DFT results

We ran PBEsol on V₇Sn [I4/mmm] and found that its modulus of rigidity is 55 GPa and its modulus of elasticity is 151 GPa.